Computed values

crystal, case, functional, remark, result
aqueous cleavage of the Ge-O bond of Ge(GeH3)3-OH (a cluster model of germanium) by F⁻, "plus 3 explicit H2O, etchant conc. 1 M, proceeding associatively", ωB97M-V/SMD//B3LYP-D4, this method missed its lab check, electronic energy of the reactant complex relative to the separated reactants -44.3 kJ/mol; electronic energy of the intermediate relative to the separated reactants (adduct) -21.1 kJ/mol; electronic energy of the second transition state relative to the separated reactants (Ge-O breaks and H transfer) 16.9 kJ/mol; electronic energy of the product complex relative to the separated reactants -9.8 kJ/mol
F⁻-induced Si–Si bond scission in the silicon model cluster Si(SiH3)2(OH)–SiH3 in water, "plus 6 explicit H2O, etchant conc. 1 M, proceeding associatively", ωB97M-V/SMD//B3LYP-D4, this method missed its lab check, electronic energy of the reactant complex relative to the separated reactants -47.7 kJ/mol; electronic energy of the first transition state relative to the separated reactants (Si-F forms) -25.1 kJ/mol; electronic energy of the first intermediate relative to the separated reactants (adduct) -37.4 kJ/mol; electronic energy of the second intermediate relative to the separated reactants (with the bond broken and a new group on the center) -0.9 kJ/mol; electronic energy of the third transition state relative to the separated reactants (H transfer) 2.8 kJ/mol; electronic energy of the product complex relative to the separated reactants -113.1 kJ/mol
aqueous oxidation of the Si-Si bond of SiH(OSiH3)2-SiH3 (a cluster model of silicon's native oxide) by HO2⁻, "1 M etchant, +3 explicit H2O, multi-step oxidation", ωB97M-V/SMD//B3LYP-D4, this method missed its lab check, "electronic energy of the reactant complex relative to the separated reactants -27.3 kJ/mol; electronic energy of the intermediate relative to the separated reactants (adduct) -85.1 kJ/mol; electronic energy of the second transition state relative to the separated reactants (Si-O forms, Si-Si breaks and O-O breaks) -40.6 kJ/mol; electronic energy of the product complex relative to the separated reactants -622.7 kJ/mol"
reaction of F⁻ with the GeH(GeH3)(OH)–H cluster model of Ge that breaks the Ge–H bond in water, "plus 3 explicit H2O, etchant conc. 1 M, proceeding associatively", ωB97M-V/SMD//B3LYP-D4, this method missed its lab check, electronic energy of the reactant complex relative to the separated reactants -38.4 kJ/mol; electronic energy of the first transition state relative to the separated reactants (Ge-F forms) 37.3 kJ/mol; electronic energy of the first intermediate relative to the separated reactants (adduct) -3.7 kJ/mol; electronic energy of the second intermediate relative to the separated reactants (with the bond broken and a new group on the center) 82.6 kJ/mol; electronic energy of the third transition state relative to the separated reactants (H transfer) 89.4 kJ/mol; electronic energy of the product complex relative to the separated reactants -19.7 kJ/mol
aqueous cleavage of the Ga-O bond of [Ga(OH)3-OSi(OH)3]⁻ (a cluster model of a silicate of Ga) by water, "pure-water hydrolysis, 3 explicit water molecules added", ωB97M-V/SMD//B3LYP-D4, "this method missed its lab check; includes the metal's uptake of water; the metal may hold too few waters; forms with a further bridge, which can be much lower, were left out", electronic energy of the reactant complex relative to the separated reactants -68.2 kJ/mol; electronic energy of the transition state relative to the separated reactants (Ga-O breaks) 9.1 kJ/mol; electronic energy of the product complex relative to the separated reactants -43.9 kJ/mol
rupture of the Si–N linkage upon OH⁻ attack on Si(OH)3–NHSiF3 (a molecular model of silicon nitride) in aqueous media, "plus 3 explicit H2O, etchant conc. 1 M, proceeding associatively", ωB97M-V/SMD//B3LYP-D4, this method missed its lab check, electronic energy of the reactant complex relative to the separated reactants -99.2 kJ/mol; electronic energy of the first transition state relative to the separated reactants (Si-O forms and H transfer) -42.9 kJ/mol; electronic energy of the first intermediate relative to the separated reactants (adduct) -82.5 kJ/mol; electronic energy of the second transition state relative to the separated reactants (H transfer) -27.7 kJ/mol; electronic energy of the second intermediate relative to the separated reactants (adduct) -28.3 kJ/mol; electronic energy of the third transition state relative to the separated reactants (Si-N breaks) -25.1 kJ/mol
Ge–O bond cleavage by aqueous F⁻ in GeF3-OSiH3 (a cluster model of SiGe oxide), "plus 3 explicit H2O, etchant conc. 1 M, proceeding associatively", ωB97M-V/SMD//B3LYP-D4, this method missed its lab check, electronic energy of the reactant complex relative to the separated reactants -22.2 kJ/mol; electronic energy of the first intermediate relative to the separated reactants (adduct) -129.4 kJ/mol; electronic energy of the second transition state relative to the separated reactants (Ge-F forms and 3 H transfers) -113.5 kJ/mol; electronic energy of the second intermediate relative to the separated reactants (adduct) -171.5 kJ/mol; electronic energy of the third transition state relative to the separated reactants (2 H transfers) -138.5 kJ/mol; electronic energy of the third intermediate relative to the separated reactants (adduct) -150.1 kJ/mol
"Al–Sb hydrolysis (cluster: Al(OH)2(H2O)-SbH2, model for: AlSb, reagent and solvent: water)", "pure-water hydrolysis, 3 explicit water molecules added", ωB97M-V/SMD//B3LYP-D4, this method missed its lab check; includes the metal's uptake of water; the metal may hold too few waters, electronic energy of the reactant complex relative to the separated reactants -63.7 kJ/mol; electronic energy of the first transition state relative to the separated reactants (Al-Sb breaks) -48.8 kJ/mol; electronic energy of the intermediate relative to the separated reactants (with the bond broken and no new group other than water on the metal) -53.3 kJ/mol; electronic energy of the second transition state relative to the separated reactants (H transfer) -35.6 kJ/mol; electronic energy of the product complex relative to the separated reactants -119.0 kJ/mol
rupture of the Si–N linkage upon H2PO4⁻ attack on Si(NHSiH3)3–NH2 (a molecular model of silicon nitride) in aqueous media, "plus 3 explicit H2O, etchant conc. 1 M, proceeding associatively", ωB97M-V/SMD//B3LYP-D4, this method missed its lab check, electronic energy of the reactant complex relative to the separated reactants -49.4 kJ/mol; electronic energy of the first transition state relative to the separated reactants (Si-O forms) -39.1 kJ/mol; electronic energy of the intermediate relative to the separated reactants (adduct) -88.6 kJ/mol; electronic energy of the second transition state relative to the separated reactants (Si-N breaks) -75.9 kJ/mol; electronic energy of the product complex relative to the separated reactants -117.5 kJ/mol
Ge–O bond cleavage in GeCl2(OH)-OGeH3 (a cluster model of GeO2) by HF2⁻ in aqueous solution, "plus 3 explicit H2O, etchant conc. 1 M, proceeding associatively", ωB97M-V/SMD//B3LYP-D4, this method missed its lab check, electronic energy of the reactant complex relative to the separated reactants -47.8 kJ/mol; electronic energy of the first transition state relative to the separated reactants (Ge-F forms) -33.9 kJ/mol; electronic energy of the first intermediate relative to the separated reactants (adduct) -71.5 kJ/mol; electronic energy of the second transition state relative to the separated reactants (Ge-F forms and 3 H transfers) -40.1 kJ/mol; electronic energy of the second intermediate relative to the separated reactants (adduct) -94.6 kJ/mol; electronic energy of the third transition state relative to the separated reactants (Ge-O breaks) -62.5 kJ/mol
Si-O bond breaking by F⁻(aq) in SiO2 modeled as a Si(OSiH3)F2-OSiH3 cluster, "plus 3 explicit H2O, etchant conc. 1 M, proceeding associatively", ωB97M-V/SMD//B3LYP-D4, this method missed its lab check, electronic energy of the reactant complex relative to the separated reactants -52.7 kJ/mol; electronic energy of the first transition state relative to the separated reactants (Si-F forms) -56.6 kJ/mol; electronic energy of the first intermediate relative to the separated reactants (adduct) -88.8 kJ/mol; electronic energy of the second transition state relative to the separated reactants (Si-O forms) -68.4 kJ/mol; electronic energy of the second intermediate relative to the separated reactants (adduct) -85.7 kJ/mol; electronic energy of the third transition state relative to the separated reactants (3 H transfers) -36.3 kJ/mol
the aqueous cleavage of the Si-N bond of Si(NHSiH3)3-NH2 (a cluster model of silicon nitride) by HF2⁻, "3 further explicit waters, etchant at 1 mol/L, associative path", ωB97M-V/SMD//B3LYP-D4, this method missed its lab check, electronic energy of the reactant complex relative to the separated reactants -53.6 kJ/mol; electronic energy of the first transition state relative to the separated reactants (Si-F forms) -46.5 kJ/mol; electronic energy of the intermediate relative to the separated reactants (adduct) -116.9 kJ/mol; electronic energy of the second transition state relative to the separated reactants (Si-N breaks) -77.4 kJ/mol; electronic energy of the product complex relative to the separated reactants -133.2 kJ/mol